Calculated properties

We ran LAK on r2SCAN geometries on a Zn atom (neighbours O at 1.90, 1.95, 1.97 and 2.16 Å; nearest metal Ga at 2.71 Å; 4.21 Å from the defect) at an O vacancy holding one H (charge 0; as H on metal; the missing O was bonded to 3 Ga and 1 Zn; nearest metals Ga at 1.7 Å, Ga at 1.9 Å, Ga at 2.5 Å, Zn at 2.7 Å and Ga at 3.6 Å) in amorphous In-Ga-Zn oxide (In:Ga:Zn = 1:4:1) (remark: a learned potential made the glass; it may ionize in a larger cell; this form is never the stable one in HSE06) and found that its atomic s spin population ρ_s in the PAW sphere is 0.002 electrons, its p spin population ρ_p inside the atom's PAW sphere is 0.005 electrons and its d-orbital spin population in the atom's PAW sphere is 0.012 electrons. We ran BEEF-vdW on rev-vdW-DF2 geometries on an ordered monolayer of the carboxylic acid C8H8O2 (R-COOH → RCOO* + ½ H2, R = benzyl) on bare Ta(110) (3.72 molecules per nm², 2 per cell) (remark: this kind of calculation missed its lab check; such changes were mostly too negative; a carboxylate has bent over, and binds through its carbon too) and found that its work function difference (coated minus uncoated) is -1.03 eV. We ran PBEsol on HSE06 geometries on a complex of substitutional Mg on the Al site and substitutional Mg on the Al site in AlN (charge -1, spin 1/2, about Cs symmetry, nucleus: N with 3 Al at 1.85 to 1.87 Å and 1 Mg at 2.06 Å, 3.12 Å from the atom with the most spin) and found that its isotropic ¹⁴N hfcc is 3.85 MHz, its ¹⁴N dipolar HFCC A_dip (A∥ = A_iso + 2A_dip) is 5.62 MHz, its ¹⁴N NQCC is 0.57 MHz and its atomic spin population (Voronoi partitioning) is 0.114 electrons. We ran r2SCAN+rVV10//rev-vdW-DF2 on the reaction Cu(CH3C(O)CHC(CH2)O)(acac)* → Cu(acac)* + CH3C(O)CHC(CH2)O* on Al/Cu-terminated θ-CuAl2(101) (acac: acetylacetonate) (remark: the same calculation in rev-vdW-DF2 missed its lab check; the saddle has no imaginary mode on a rigid slab; further bonds break past the saddle) and found that its transition-state energy relative to the adsorbed reactant is 0.00 eV. When a surface Ni atom (bonded to 5 Si, and to Ti of the adsorbate; 0.1 Å below the adsorbate-free surface's top heavy atom) beside reacted TiBr4 (split into Br3Ti (on Ni and Si) and Br (on Si)) on bare NiSi(010), in the setting Pnma, whose b is the shortest axis (coverage 0.89 per nm²) is calculated with PBEsol ΔSCF on r2SCAN+rVV10 geometries (remark: its lab check passed, but had no case like this; the thin slab distorts; the surface is metastable, as it has a lower form; its calibration, in a metal, may not carry over; other products may be lower), the Ni 2p3/2 binding energy (referenced to the Fermi level, calibrated to one measured line) is 853.38 eV. When a complex of substitutional Sn on the Si site and an interstitial Li atom in alpha-quartz SiO2 [P3221] (charge 0, spin 1/2, about C1 symmetry, nucleus: O with 1 Si at 1.60 Å, 1 Li at 1.83 Å and 1 Sn at 2.11 Å, 2.11 Å from the atom with the most spin) is calculated with DD-PBE0 on HSE06 geometries (remark: the sign means little, as η is near 1), the e²qQ/h for ¹⁷O is 3.20 MHz. We ran r2SCAN+rVV10 on the etch step (*Ge)(*Si)Si(OH)2 + H2O(g) + H2O(g) → (*Si)Si(OH)3 + *GeH + H2O(g) (H2O breaking the Si-Ge back bond, with a second H2O as the proton's relay; once the site has reacted with 1 H2O) on Si0.5Ge0.5(100)-2×1 with one H saturating the dangling bond of each dimer atom (at the Si that starts bonded to O at 1.64, O at 1.65, Si at 2.36 and Ge at 2.40 Å, whose 2.40 Å bond breaks, 1.22 nm² cell) (remark: its k-points omit Γ, so the gap may be too wide; one random arrangement of the alloy) and found that its energy of the highest occupied state of the initial slab, referenced to vacuum is -4.97 eV, its lowest unoccupied level of the slab relative to the vacuum level before reaction is -3.26 eV and its slab HOMO energy vs. vacuum after reaction, with any gas-phase product removed is -5.16 eV. We ran r²SCAN on Si-site C at the Si-core 30° partial (Shockley type, basal plane) in hexagonal SiC [P63mc] (4H polytype, Burgers vector 1/3⟨1-100⟩, line along ⟨11-20⟩, glide plane (0001), core structure: glide set, with its core atoms paired along the line, one defect per 12.3 Å of line) (remark: not checked against measurements) and found that its charge transition level ε(+2/0) at the dislocation core, relative to the bulk VBM is 0.62 eV. When one Br atom captured by the Rh monovacancy in cubic RhAl [Pm-3m] (Br next to 8 Al and 6 Rh, including the vacancy's formation, Br taken from HBr with release of H2, removed Rh referred to the pure element) is calculated with r²SCAN (remark: not checked against measurements), the solution energy E_sol excluding zero-point energy is 6.74 eV and the ZPE-corrected solution energy is 6.73 eV. We ran r²SCAN on an In atom (bonded to 6 O; 2.69 Å from the defect) at interstitial H (charge -1; as a hydroxyl; nearest metals In at 2.6 Å, In at 2.7 Å, In at 2.8 Å, In at 3.5 Å and In at 3.6 Å) in am-In2O3 (remark: such values missed their lab check, which had only other elements; a learned potential made the glass; the structure isn't a minimum in HSE06; it may ionize in a larger cell; metals trap two of the electrons, and in HSE06 such forms are almost never as stable as charge +1; includes a lasting rearrangement of the glass; the sign means little, as η is near 1) and found that its C_Q(¹¹⁵In) is 154 MHz and its quadrupolar asymmetry parameter η_Q is 0.94. We ran optB88-vdW//rev-vdW-DF2 on Si2H6 adsorbed on the Si-terminated (110) face of Mo3Si after preadsorption of 3.7 PF3 species per nm² (1.35 nm² cell) (remark: the same calculation in rev-vdW-DF2 missed its lab check on clean surfaces; the layer rearranges into a higher form than its reference, and a lower one may exist) and found that its adsorption energy E_ads (negative = bound) is -0.87 eV. We ran HSE06 on r2SCAN geometries on zirconium-doped α-Ga2O3 (R-3c), 3.12% Ga-site substitution, 1.3×10²¹ cm⁻³ (periodic array of neutral dopants, at the undoped r2SCAN lattice, no spin-orbit coupling) (remark: this method missed its lab check) and found that its ε_F − ε_v is 5.908 eV, its optical effective mass of the conduction electrons is 0.427 m_0 and its intraband plasma frequency is 2.04 eV. We ran r2SCAN ΔSCF on r2SCAN+rVV10 geometries on a Hf atom (bonded to 4 N, and to O of the surface) of intact adsorbed Hf(NEtMe)4 on Al2O3 (amorphous, 7.2 surface OH per nm²) (coverage 0.45 per nm²) (remark: not checked against measurements; one small patch, and a learned potential made the glass; the surface is metastable, as it has a lower form; at best metastable, as a reacted form is lower; less sure for a transition metal in a compound) and found that its Hf 4f7/2 XPS chemical shift vs. Hf bonded to 4 N in TEMAHf vapor is 0.75 eV, its initial-state Hf 4f7/2 CLS referenced to Hf bonded to 4 N in Hf(NEtMe)4 vapor is 1.37 eV and its final-state part of the Hf 4f7/2 CLS vs. Hf bonded to 4 N in gas-phase TEMAH is -0.62 eV. We ran rev-vdW-DF2 on the reaction BF* → B* + F* on Pt(111) and found that its TS B···F distance (bond cleavage) is 2.46 angstrom, its imaginary frequency of the transition state (magnitude, rigid slab) is 87 cm⁻¹, its net atomic Bader charges summed over the adsorbate in the transition state is 0.32 e and its ZPE difference between transition state and initial state is -0.03 eV. We ran r2SCAN+rVV10 on the etch step Cl2(g) → 2 Cl (each on 1 Ge) (Cl2 breaking its Cl-Cl bond) on bare Ge(111), with adatoms and rest atoms (2×2) (1.66 nm² cell) and found that its shift in the cell's outward dipole moment in the adsorbed-product state, referenced to the surface before the step is -0.42 e Å. We ran G0W0@ωB97X-D3(BJ)//ωB97X-D3(BJ) on gaseous MnCp(C2Me2)(CO) (name: (2-butyne)(carbonyl)(cyclopentadienyl)manganese) (remark: not checked against measurements; a ground state's spin is unsure) and found that its vertical ionization energy from occupied level 7 (counted from the HOMO, degenerate levels as one) is 9.0 eV, its vertical ionization energy from occupied level 8 (counted from the HOMO, degenerate levels as one) is 9.0 eV, its vertical ionization energy from occupied level 9 (counted from the HOMO, degenerate levels as one) is 9.5 eV, its vertical ionization energy from occupied level 10 (counted from the HOMO, degenerate levels as one) is 9.9 eV, its vertical ionization energy from occupied level 11 (counted from the HOMO, degenerate levels as one) is 9.9 eV and its vertical ionization energy from occupied level 12 (counted from the HOMO, degenerate levels as one) is 10.1 eV. We ran ωB97X-D3(BJ) on the transition state of the gas-phase ligand exchange Cu(hfac)(vtms) + BH3 → CuH(vtms) + BH2OC(CF3)(CHC(CF3)(O)) (singlet path, step 2 of 2; hfac: hexafluoroacetylacetonate, vtms: vinyltrimethylsilane, SiC5H12) and found that its magnitude of the imaginary wavenumber is 32 cm⁻¹, its Cu–B bond length (additional bond between the reactants) is 2.10 angstrom, its order of the additional copper-boron bond between the two reacting species from Mayer analysis is 0.38, its Cu–H bond length (additional bond between the reactants) is 1.75 angstrom, its order of the additional copper-hydrogen bond between the two reacting species from Mayer analysis is 0.36 and its Σq_Hirshfeld (atoms of reactant 1) is 0.29 e. We ran r²SCAN on cubic InAs [F-43m] (under a constant hydrostatic tension of 2 GPa, in tension along [100], other stresses relaxed, stress and strain counted from the hydrostatic state) and found that its minimum acoustic wave modulus ρv_min² (30% strain in tension) is 3.1 GPa. When an interstitial Mg atom in zincblende AlP (charge +2, no free-carrier scattering, 1e20 defects/cm³) is calculated with HSE06 (partly with r2SCAN force constants) + T-matrix and Boltzmann transport (remark: the same calculation in r2SCAN missed its lab check on dopants that give free carriers; the defect's scattering is probably a little low), the 300 K lattice thermal conductivity with phonon MFPs boundary-limited to 20 nm is 10.3 W m-1 K-1, the 300 K lattice thermal conductivity with phonon MFPs boundary-limited to 100 nm is 21.3 W m-1 K-1 and the 300 K lattice thermal conductivity with phonon MFPs boundary-limited to 1000 nm is 41.1 W m-1 K-1. We ran r2SCAN ΔSCF on HSE06 geometries on a Zn atom (bonded to 3 O at 1.89 to 1.96 Å; 2.5 Å from the defect's centre; 3.1 Å into the amorphous InGaZn4O7 from the interface) at an O vacancy (charge +2; 2.2 Å into the amorphous InGaZn4O7 from the interface) in a stack of amorphous InGaZn4O7 capped with amorphous Al2O3 (remark: atoms' shifts narrowly missed their lab check; one small model of the interface) and found that its Zn 2p core-level shift with respect to the mean binding energy in the interior of a-InGaZn4O7 without the defect is 1.75 eV. We ran HSE06 ΔSCF on r2SCAN geometries on a Ga atom (neighbours O at 1.80, 1.83 and 1.83 Å; H at 1.70 Å; nearest metal Zn at 3.16 Å; 1.7 Å from the defect) at an O vacancy holding one H (charge +1; as H on metal; the missing O was bonded to 1 In, 1 Ga and 1 Zn; nearest metals Ga at 1.9 Å, Zn at 1.9 Å, In at 2.2 Å, Ga at 3.5 Å and Ga at 3.5 Å) in InGaZnO4 (amorphous, quench rate = 3 K/ps) (remark: not checked against measurements; a learned potential made the glass; without the cell's charged background, about 0.2 eV higher per unit of positive charge) and found that its Ga 2p core-level binding energy shift relative to the Ga average in the defect-free film is 0.69 eV. When the gas-phase dissociation Mn(OH)(hfac)⁻ → Mn(hfac) + OH⁻ (hfac: hexafluoroacetylacetonato) is calculated with ωB97M-V//ωB97X-D3(BJ) (remark: not checked against measurements; spin-contaminated), the 0 K dissociation energy is 4.72 eV. We ran PBE0-D3(BJ)//ωB97X-D3(BJ) on the gas-phase formation of GeClF3 and HCl from GeCl2F2 and HF by protonolysis (remark: the same calculation in ωB97M-V missed its lab check on activation energies) and found that its activation enthalpy ΔH‡ at 298 K for the singlet pathway from isolated reactants is 87.7 kJ/mol. When HCN* dissociation to CH* + N* on the Ti5Si3(0001) surface exposing both Si and Ti is calculated with r2SCAN+rVV10//rev-vdW-DF2 (remark: the same calculation in rev-vdW-DF2 missed its lab check; run without spin, with rev-vdW-DF2's change with spin added; the program warned about an electronic state), the transition-state energy relative to the adsorbed reactant is 1.64 eV and the transition-state energy relative to the gas-phase reactant is -2.79 eV.